Al diffusion along the coincidence interface of Ir(111) with N-terminated TiN(111), matched at 16:13 surface cells, rotated by 13.9°, TiN strained by 0.8% and 0.8% | RPBE (remark: the same calculation in r2SCAN missed its lab check; an idealized interface) | Al_Ir–V_Ir pair migration barrier along [-101]: 2.27 eV | Al_Ir–V_Ir pair migration barrier along [1-21]: 2.27 eV | Al interstitial/interstitialcy migration energy, [-101] direction: 1.35 eV | Al interstitial/interstitialcy migration energy, [1-21] direction: 1.35 eV